Calculated properties

[r2SCAN] rhombohedral perovskite LaAlO3, Si incorporated on the Al sublattice, charge state +1 (remark: such values missed their lab check, which had only other elements): La 3d binding-energy shift from the defect-free crystal in the initial-state approximation (average of 8 atoms 3.3 Å from the defect center) = 0.06 eV, Al 2p binding-energy shift from the defect-free crystal in the initial-state approximation (average of 3 atoms 3.8 Å from the defect center) = 0.25 eV
[r2SCAN] hexagonal La2O3 (space group #164), Si incorporated on the La sublattice, charge state -1 (remark: such values missed their lab check, which had only other elements): average initial-state La 3d core-level shift (CLS, binding-energy scale) from pristine bulk for 2 atoms in the shell 3.3 Å from the defect center, lower in value of the shell's 2 environments = -0.11 eV, initial-state ΔEB(La 3d) w.r.t. perfect crystal (avg. of 2 atoms at r = 3.3 Å from defect center, higher-valued of 2 site types at this r) = 0.01 eV, La 3d initial-state CLS (binding-energy scale, perfect-crystal reference) of one atom at a distance of 3.9 Å from the defect centre = 0.09 eV, initial-state La 3d ΔBE referenced to the defect-free host (1 atom, distance to defect center 4.0 Å, algebraic minimum over 2 nonequivalent sites at that distance) = 0.03 eV, initial-state ΔEB(La 3d) w.r.t. perfect crystal (one atom at r = 4.0 Å from defect center, higher-valued of 2 site types at this r) = 0.20 eV